{"compound": "monoclinic ZrO2", "space_group": "P21/c", "system": "interstitial H, charge 0, spin 1/2, about C1 symmetry, nucleus: Zr with 7 O at 2.13 to 2.26 Å and 1 H at 2.36 Å, with the most spin", "method": "PBEsol on HSE06 geometries", "remark": "not checked against measurements; this charge is never the stable one", "⁹¹Zr nuclear quadrupole coupling constant (NQCC) [MHz]": -11.5}
{"compound": "monoclinic HfZrO₄", "space_group": "Pc", "system": "Zr vacancy, polar orthorhombic phase, Hf and Zr in alternate (001) planes, charge -3, spin 1/2, about C1 symmetry, nucleus: Zr with 7 O at 2.01 to 2.28 Å, 2.13 Å from the atom with the most spin", "method": "DD-PBE0 on HSE06 geometries", "remark": "this charge is never the stable one", "⁹¹Zr nuclear quadrupole coupling constant (NQCC) [MHz]": 28.9, "integrated spin magnetization in the atom's Voronoi volume [electrons]": -0.012}
{"compound": "tetragonal ZrSiO₄", "space_group": "I4₁/amd", "system": "O vacancy, charge -1, spin 1/2, about Cs symmetry, nucleus: Zr with 7 O at 2.11 to 2.29 Å, 3.56 Å from the atom with the most spin", "method": "DD-PBE0 on HSE06 geometries", "remark": "not checked against measurements", "⁹¹Zr nuclear quadrupole coupling constant (NQCC) [MHz]": -35.9}
{"compound": "alpha-quartz SiO₂", "space_group": "P3₂21", "system": "pair made of the H interstitial and a Zr substitutional on Si, charge 0, spin 1/2, about C1 symmetry, nucleus: Zr with 4 O at 1.93 to 2.19 Å, part of the defect and with the most spin", "method": "DD-PBE0 on HSE06 geometries", "remark": "not checked against measurements; this charge is never the stable one; the sign means little, as η is near 1", "⁹¹Zr nuclear quadrupole coupling constant (NQCC) [MHz]": 48.2}